Simulation summary

Calculations on Ba2FN3O (No. 15) with HSE yield a calculated VBM–CBM gap of 5.01 eV.
With HSE, we obtain for InSe2Y (No. 166) a calculated VBM–CBM gap of 1.17 eV.